Crystal	Space group	Case	Method	Remark	Result
Sr12Ca4BiAs3Te10	Pm	(10-2) surface plane	r2SCAN+rVV10	-	γ_surf 0.6 J m⁻²
Sc3RuBr4	I4/m	-	r2SCAN+rVV10	-	volume per atom 28 Å³ per atom
half-Heusler MnCoSb	-	-	r2SCAN	-	modulus of rigidity (G) 61 GPa; tensile modulus 153 GPa
CsNb2AsS2	P-6m2	-	r2SCAN+rVV10	-	magnetic moment 0.0 μ_B/atom
IrPt4Cu9Ga2	P4/mmm	(221) surface plane	r2SCAN	on (221), next to Ir	r²SCAN barrier height E_b for dissociative chemisorption of gaseous CH4 0.23 eV; r2SCAN E_act for CH4_ads dissociation 0.31 eV; DFT-r2SCAN transition-state energy for bond cleavage in CH4 0.23 eV
Nd3Y3Mg23	R3m	-	r2SCAN	4f moments left out	magnetic moment 0.0 μ_B/atom
Hf2W3Re	R-3m	-	r2SCAN	-	modulus of rigidity (G) 105 GPa; tensile modulus 276 GPa
Ni2Pb3Bi4	Pmn2_1	(001) surface plane, spin-restricted	r2SCAN	-	γ_surf 0.2 J m⁻²